DFT results

According to HSE06 hybrid DFT, TiNi2Al (Fm-3m) has an average volume per atom of 12.5 A^3/atom. According to DFT-LDA, CrMnNi$_6$ (P4/mmm) has an electronic DOS in a window of about ±0.2 eV centered on the Fermi energy of 1.014 states/eV per atom, a spin polarisation near the Fermi level of 48.31 % and a maximum site-projected spin moment of 3.015 μB.